Simulation summary

Compound, Space group, Method, Result
Al₇La₃Pt₄, C2/m, r²SCAN, Bader partial charge averaged over La sites 1.47 e; Bader partial charge averaged over Pt sites -3.13 e; Bader partial charge averaged over Al sites 1.16 e
CsTlMo2O8, P-3m1, r²SCAN, Bader partial charge averaged over Cs sites 0.92 e; Bader partial charge averaged over Tl sites 1.87 e; Bader partial charge averaged over Mo sites 2.72 e; Bader partial charge averaged over O sites -1.03 e
caesium hexachloroosmate(IV), Fm-3m, r2SCAN+rVV10, Bader partial charge averaged over Cs sites 0.87 e; Bader partial charge averaged over Os sites 1.52 e; Bader partial charge averaged over Cl sites -0.54 e
AlPt₃Si₅, C2/c, r²SCAN, Bader partial charge averaged over Pt sites -2.26 e; Bader partial charge averaged over Al sites 2.18 e; Bader partial charge averaged over Si sites 0.92 e
AlCr₅Se₈, F-43m, r²SCAN, Bader partial charge averaged over Al sites 2.20 e; Bader partial charge averaged over Cr sites 1.20 e; Bader partial charge averaged over Se sites -1.03 e
Nb₄Ta₅W, P4/mmm, r²SCAN, Bader partial charge averaged over Ta sites 0.07 e; Bader partial charge averaged over Nb sites 0.11 e; Bader partial charge averaged over W sites -0.79 e
Au₃LaPd₂, P6/mmm, r²SCAN, Bader partial charge averaged over La sites 1.74 e; Bader partial charge averaged over Pd sites -0.29 e; Bader partial charge averaged over Au sites -0.39 e
Br₃OSc₂, C2/m, r2SCAN+rVV10, Bader partial charge averaged over Sc sites 1.81 e; Bader partial charge averaged over O sites -1.45 e; Bader partial charge averaged over Br sites -0.70 e
CuMnPd₂, P4/mmm, r²SCAN, Bader partial charge averaged over Mn sites 0.91 e; Bader partial charge averaged over Pd sites -0.52 e; Bader partial charge averaged over Cu sites 0.12 e
EuMnOsP₂, I-4m2, r²SCAN, Bader partial charge averaged over Eu sites 1.37 e; Bader partial charge averaged over Mn sites 0.77 e; Bader partial charge averaged over Os sites -0.40 e; Bader partial charge averaged over P sites -0.87 e
Ga₂MoO₆V, C2/c, r2SCAN+U, Bader partial charge averaged over Ga sites 1.95 e; Bader partial charge averaged over V sites 1.96 e; Bader partial charge averaged over Mo sites 1.97 e; Bader partial charge averaged over O sites -1.30 e
Ho2Ni2Al, Immm, r²SCAN, Bader partial charge averaged over Ho sites 1.37 e; Bader partial charge averaged over Ni sites -1.57 e; Bader partial charge averaged over Al sites 0.40 e
AlAuSrZn₂, I4mm, r²SCAN, Bader partial charge averaged over Sr sites 1.41 e; Bader partial charge averaged over Au sites -1.48 e; Bader partial charge averaged over Zn sites -0.36 e; Bader partial charge averaged over Al sites 0.78 e
Bi₂CaK₂Mg, P-4m2, r2SCAN+rVV10, Bader partial charge averaged over K sites 0.75 e; Bader partial charge averaged over Ca sites 1.33 e; Bader partial charge averaged over Mg sites 1.39 e; Bader partial charge averaged over Bi sites -2.12 e
As₅GeLa₆, C2/m, r2SCAN+rVV10, Bader partial charge averaged over La sites 1.63 e; Bader partial charge averaged over Ge sites -1.56 e; Bader partial charge averaged over As sites -1.65 e
Li₃PuS₄, P2/c, r²SCAN, Bader partial charge averaged over Li sites 0.90 e; Bader partial charge averaged over Pu sites 1.94 e; Bader partial charge averaged over S sites -1.16 e
Cr₃Nb₂Ru, P6₃/mmc, r²SCAN, Bader partial charge averaged over Nb sites 0.85 e; Bader partial charge averaged over Cr sites -0.03 e; Bader partial charge averaged over Ru sites -1.61 e
Co₃Cr₄LaO₁₂, Im-3, r2SCAN+U, Bader partial charge averaged over La sites 2.13 e; Bader partial charge averaged over Co sites 1.52 e; Bader partial charge averaged over Cr sites 1.90 e; Bader partial charge averaged over O sites -1.19 e
MgRh₂Sb, Fm-3m, r²SCAN, Bader partial charge averaged over Mg sites 1.62 e; Bader partial charge averaged over Rh sites -0.94 e; Bader partial charge averaged over Sb sites 0.25 e
BeSc6Br10, P-1, r2SCAN+rVV10, Bader partial charge averaged over Be sites -2.02 e; Bader partial charge averaged over Sc sites 1.57 e; Bader partial charge averaged over Br sites -0.74 e
orthorhombic erbium ultraphosphate, -, r²SCAN, Bader partial charge averaged over Er sites 2.42 e; Bader partial charge averaged over P sites 3.88 e; Bader partial charge averaged over O sites -1.56 e
FePdIrO6, P-31c, r2SCAN+U, Bader partial charge averaged over Fe sites 1.95 e; Bader partial charge averaged over Pd sites 1.48 e; Bader partial charge averaged over Ir sites 2.10 e; Bader partial charge averaged over O sites -0.92 e
Cr4GaAl, Cmmm, r²SCAN, Bader partial charge averaged over Cr sites 0.02 e; Bader partial charge averaged over Ga sites -0.60 e; Bader partial charge averaged over Al sites 0.50 e
AgCl₈Rb₄Tl₃, R-3m, r2SCAN+rVV10, Bader partial charge averaged over Rb sites 0.85 e; Bader partial charge averaged over Tl sites 0.71 e; Bader partial charge averaged over Ag sites 0.63 e; Bader partial charge averaged over Cl sites -0.77 e
Mn₂Si₂Sm, I4/mmm, r²SCAN, Bader partial charge averaged over Sm sites 1.54 e; Bader partial charge averaged over Mn sites 0.31 e; Bader partial charge averaged over Si sites -1.09 e
Al₉Mg₂Zn, P4/mmm, r²SCAN, Bader partial charge averaged over Mg sites 1.55 e; Bader partial charge averaged over Zn sites -0.50 e; Bader partial charge averaged over Al sites -0.29 e
CTa₃, R-3m, r²SCAN, Bader partial charge averaged over Ta sites 0.66 e; Bader partial charge averaged over C sites -1.97 e
AlIrO₆Ru, P-31c, r²SCAN, Bader partial charge averaged over Al sites 2.59 e; Bader partial charge averaged over Ru sites 2.04 e; Bader partial charge averaged over Ir sites 1.89 e; Bader partial charge averaged over O sites -1.09 e
C₅H₃AgO₃, P2₁/c, r2SCAN+rVV10, Bader partial charge averaged over Ag sites 0.69 e; Bader partial charge averaged over H sites 0.12 e; Bader partial charge averaged over C sites 0.51 e; Bader partial charge averaged over O sites -1.20 e
NPtSr₄, C2/c, r²SCAN, Bader partial charge averaged over Sr sites 1.14 e; Bader partial charge averaged over Pt sites -2.49 e; Bader partial charge averaged over N sites -2.05 e
FeSi-type ruthenium monosilicide, P2₁3, r²SCAN, Bader partial charge averaged over Ru sites -0.78 e; Bader partial charge averaged over Si sites 0.78 e
BaGePtSn₂, I4mm, r²SCAN, Bader partial charge averaged over Ba sites 1.27 e; Bader partial charge averaged over Pt sites -1.29 e; Bader partial charge averaged over Sn sites 0.21 e; Bader partial charge averaged over Ge sites -0.40 e